the gas-phase reaction Ga(NMe2)2 → Ga(NMe2) + NMe2; ωB97M-V//PBE0-D3(BJ) (remark: not checked against measurements); bond dissociation enthalpy at 298 K 96.3 kJ/mol; Gibbs energy of reaction at 298 K and 1 bar 46 kJ/mol; Gibbs energy of reaction at 500 K and 1 bar 11 kJ/mol; Gibbs energy of reaction at 700 K and 1 bar -23 kJ/mol
gas-phase ion-pair formation e⁻ + AlF3(PMe3) → AlF3⁻ + PMe3⁺ + e⁻; r2SCAN-D4//ωB97X-D3(BJ) (remark: not checked against measurements); thermochemical threshold energy at 0 K 8.05 eV